Task: estimate the DFT (PBEsol) result for ZnCaGe (space group #194).
Answer: volume per atom 21 Å3/atom